When hexagonal AuZr2C in P63/mmc is calculated with DFT (PBEsol), the D(E) averaged from about 0.2 eV below to about 0.2 eV above E_F is 0.842 states/eV per atom, the G_VRH is 57.97 GPa, the modulus of elasticity (Hill average) is 155.0 GPa, the C11 is 243.5 GPa, the C12 is 105.7 GPa and the C13 is 123.0 GPa.